Computed values

Q: What does r2SCAN with HSE06 band edges give for N on O's site in La2ZnPtO6 (space group P21/c) (site 4e at 0.26 0.7 0.05)?
A: The transition level above valence band (+1/0) is 1.13 eV, the transition level below conduction band (+1/0) is 2.22 eV, the transition level above valence band (0/-1) is 1.64 eV and the transition level below conduction band (0/-1) is 1.71 eV.

Q: What does DD-RSH-CAM give for boron-site silicon in beta-yttrium borohydride?
A: The transition level above valence band (+1/0) is 6.31 eV, the transition level below conduction band (+1/0) is 1.86 eV, the transition level above valence band (0/-1) is 6.53 eV and the transition level below conduction band (0/-1) is 1.63 eV.